Crystal & Space group & Case & Theory & Result \\
\hline
Ba4BiSbAt2 & P2/m & - & r2SCAN+rVV10 & principal EFG component V_zz at the Bi site 11.1 ×10²¹ V/m²; bismuth electric field gradient (EFG) asymmetry parameter 0.07; Bi quadrupolar coupling constant C_Q (absolute value) 113 MHz; maximum bismuth nuclear quadrupole resonance (NQR) frequency 18.8 MHz; principal EFG component V_zz at the Sb site 4.82 ×10²¹ V/m²; antimony electric field gradient (EFG) asymmetry parameter 0.07 \\
MgZr2Pd3 & P-3m1, #164 & - & r²SCAN & interband ε_2 at 0.5 eV 120; interband ε_2 at 0.75 eV 46; interband ε_2 at 1 eV 26; interband ε_2 at 1.25 eV 15; interband ε_2 at 1.5 eV 11; interband ε_2 at 2 eV 9.9 \\
Na6CdSi2 & C2/m & - & r²SCAN & effective electron mass at 20° to the ab-plane normal 0.25 m₀; electron effective mass along [010] 0.40 m₀; electron effective mass at 20° from the a axis 0.51 m₀ \\
Ba2MgRh & R3m & - & r2SCAN+rVV10 & calculated band gap 0.0 eV \\
ordered Sc1.5In0.5N & P63/mmc, #194 & - & r²SCAN & Sc 3d PDOS at E_F (states/eV/Sc atom) 0.54; In 5s PDOS at E_F (states/eV/In atom) 0.046; In 5p PDOS at E_F (states/eV/In atom) 0.27; N 2p PDOS at E_F (states/eV/N atom) 0.025 \\
MgRhSb & Pnma, #62 & - & r²SCAN & interband ε_2 at 3 eV 12; interband ε_2 at 5 eV 7.7 \\
Ca3In2Sb4 & Pnnm, #58 & - & r2SCAN+rVV10 shifted to the HSE06 gap & calculated absorption onset energy minus bandgap 0.20 eV; direct absorption onset at α = 10 μm⁻¹ 1.99 eV; coefficient of direct absorption for 589 nm light 20 per μm; ideal solar conversion efficiency of a 0.5 micron thick PV cell without phonon-assisted absorption 9.7 % \\
ScTa2Fe3 & P4/mmm & - & r²SCAN & Fermi-level density of states g(E_F) in the presence of SOC 0.50 per eV per atom; cohesive energy per atom with spin-orbit coupling (SOC) 5.53 eV atom⁻¹ \\
Pd6Cu2Zn & C2/m, #12 & - & r²SCAN & Zn quadrupolar coupling constant C_Q (absolute value) 5.79 MHz; maximum zinc nuclear quadrupole resonance (NQR) frequency 1.64 MHz \\
Na3Tl3HgBr8 & R-3m, #166 & - & r2SCAN+rVV10 & enthalpy of formation -1.2 eV atom⁻¹ \\
SrNi2Si2 & Cmcm & - & r²SCAN & unscreened plasma frequency 3.80 eV; RMS Fermi velocity 5.32 ×10⁵ m/s; product of resistivity and mean free path 18.7 ×10⁻¹⁶ Ω m²; minimum plasma energy ħω_p 3.59 eV; ω_p,max 3.98 eV; ρ_0λ along the best axis 17.5 ×10⁻¹⁶ Ω m² \\
Rb3CePr2S6 & C2/m, #12 & - & r2SCAN+rVV10 & Ce local moment (Pr 4f moments not included) 0.99 μB \\
DyPt2Si2 & P4/nmm & - & r²SCAN & CIELAB lightness L* 71; CIELAB a* 0.00; CIELAB yellow-blue coordinate b* 7; colour coordinate C* (CIELAB) 7 \\
CrPd2Pt9 & P4/mmm & - & r²SCAN & N(E_F) 1.53 per eV per atom \\
cubic CsPbBr3 & Pm-3m & - & r2SCAN+rVV10 & Br 4p-band center vs. VBM (occupied states) -2.63 eV \\
CrOSe & C2/m, #12 & - & r2SCAN shifted to the HSE06 gap & refractive index in the long-wavelength limit 2.87; optical dielectric constant 8.26; refractive index at 589 nm 3.41; double refraction at long wavelengths 0.651; birefringence at 589 nm 1.017; direct absorption onset at α = 1 μm⁻¹ 2.28 eV \\
RbEr(SeO3)Cl2 & P21/c, #14 & - & r²SCAN & m_e* 5.60 m₀ \\
Li6Si2O7 & P-421m & - & r2SCAN + spin-orbit coupling & valence-band spin splitting Δ_v 0.00 meV; spin splitting of the conduction band 0.00 meV \\
Rb2PbCeSe4 & P2/m, #10 & - & r2SCAN+rVV10 & atomic volume 32 Å^3/atom \\
NaBi2Sb3O11 & Pn-3, #201 & - & r²SCAN & number of 5p electrons per antimony atom in filled states 1.1; Sb 5p-band center vs. VBM (occupied states) -4.61 eV; number of 2p electrons per oxygen atom in filled states 5.0; O 2p-band center vs. VBM (occupied states) -2.22 eV \\
SrScIrO6 & P312, #149 & Mössbauer signal from 193Ir nuclei & r²SCAN & isomer shift at Ir nuclei with respect to a metallic Ir absorber 1.61 mm/s \\
W3O8 & Cmmm, #65 & - & r2SCAN+U & real part of the dielectric constant at a wavelength of 633 nm 2.3; Im(ε) at 633 nm 1.3 \\
SrMg3Pt & P21/m, #11 & - & r²SCAN & hyperbolic bandwidth 0.00 eV; average interband ε₂ between 800 and 2500 nm 43 \\
Fr2CuAsBr6 & Fm-3m, #225 & - & r2SCAN+rVV10 & Bader partial charge averaged over Fr sites 0.85 e; Bader partial charge averaged over Cu sites 0.67 e; Bader partial charge averaged over As sites 0.95 e; Bader partial charge averaged over Br sites -0.55 e \\